Computed values

H-terminated Ge(100)-(2×1), one H per surface dimer atom, reaction PCl3 → PCl2* + Cl*, 1.28 nm² cell; optB88-vdW//r2SCAN+rVV10 (remark: not checked against measurements; other bonds change too); reaction energy (from the separated reactants to the adsorbed products): -0.11 eV